Simulation summary

Task: estimate the r²SCAN result for Ca<sub>2</sub>SnSe<sub>3</sub> (C2/m, No. 12).
Answer: volume 27 Å³/atom

Q: What does r²SCAN give for the (001) facet of Tl<sub>2</sub>Mg<sub>10</sub>Cd<sub>4</sub>InAlSe<sub>16</sub> (Pm, No. 6) (remark: may be polar)?
A: The surface energy is 0.9 J/m2.

Task: estimate the r²SCAN+U+rVV10 result for LiCa<sub>2</sub>Mg<sub>12</sub>Ni<sub>4</sub>AlO<sub>20</sub> (C2/m, No. 12).
Answer: bulk modulus 169 GPa

Task: estimate the r²SCAN, against HSE06's band edges result for the point defect Cu<sub>Zn</sub> in cubic zinc peroxide.
Answer: defect's donor level, below the conduction-band bottom 3.35 eV, defect's deepest level, from the nearer band edge 1.96 eV and dopant acceptor level above the valence-band top 1.96 eV

Q: What does r²SCAN give for Hf<sub>3</sub>SbN<sub>2</sub> (P6<sub>3</sub>/mmc, No. 194)?
A: The bulk modulus is 191 GPa.

Q: What does r²SCAN give for Gd<sub>2</sub>Hf<sub>3</sub> (Cmcm, No. 63)?
A: The density is 10.56 g/cm³, the energy above competing phases is 83 meV/atom, the cohesive energy is 5.34 eV/atom and the states at Fermi level is 0.84 per eV per atom.

Q: What does HSE06 give for zinc metaphosphate (C2/c, No. 15)?
A: The energy of formation is -2.1 eV/atom.
Measurements on ZnP2O6 (phase not stated) find a formation enthalpy of -497.9 kcal/mol (single crystal, 298.15 K).

Task: estimate the r²SCAN+rVV10 result for the (11-1) surface of AcSBr (P21/c).
Answer: surface energy 0.5 J/m2

Task: estimate the HSE06 result for K<sub>15</sub>Sc<sub>7</sub>Ir<sub>8</sub>O<sub>30</sub> (C2/m, No. 12).
Answer: theoretical least direct gap 3.68 eV, theoretical band gap with spin-orbit coupling 3.52 eV, density 6.16 g/cm³ and energy above competing phases 26 meV/atom

Task: estimate the r²SCAN result for the (21-30) facet of Laves phase Mg<sub>2</sub>Cu<sub>3</sub>Si.
Answer: work function 4.0 eV

Task: estimate the r²SCAN result for the (2-1-16) facet of Ni<sub>6</sub>Fe<sub>2</sub>O<sub>9</sub> (R-3, No. 148).
Answer: surface energy 1.1 J/m2

Task: estimate the HSE06+D3 result for ThSnO<sub>4</sub> (P2/c, No. 13).
Answer: net moment 0.0 μB/atom

Q: What does r²SCAN give for Li<sub>5</sub>ScS<sub>4</sub> (Pmmn, No. 59)?
A: The net moment is 0.0 μB/atom.

Task: estimate the r²SCAN+rVV10 result for Fe<sub>2</sub>AsP<sub>3</sub> (Pm, No. 6).
Answer: bulk modulus 182 GPa

Task: estimate the r²SCAN result for the (21-31) facet of Pb<sub>3</sub>CuRu<sub>4</sub>O<sub>14</sub> (R-3m, No. 166).
Answer: surface energy 1.0 J/m2

Q: What does r²SCAN give for TaCo<sub>3</sub> (P6<sub>3</sub>/mmc, No. 194)?
A: The bulk modulus is 213 GPa.